DFT results

1. Hf2ZrS4Te2 (P3m1): vdW-DF3-opt2 atomic volume 24.5 Å³/atom
2. Y₂CuGa₃ (Cm): PET-OMAD-S (machine-learned potential) atomic volume 18.9 Å³/atom
3. Heusler Co₂MnGa, +4.5% uniaxial strain along [111]: HSE06 hybrid DFT (remark: doubtful) atomic volume 14.0 Å³/atom
4. ZrAuCuAl (F-43m): DFT (PBEsol) atomic volume 16.4 Å³/atom
5. Mg₂ZrO₄ (Imma): vdW-DF atomic volume 12.6 Å³/atom
6. K₂CaHfS₄ (P2/m): optB86b-vdW atomic volume 24.1 Å³/atom
7. Pb₂SnS₂Te (P-3m1), +2.4% uniaxial strain along [0001]: PET-OMAD-S (machine-learned potential) atomic volume 27.5 Å³/atom
8. MnNi2Ga (Fm-3m): r2SCAN+rVV10 atomic volume 11.9 Å³/atom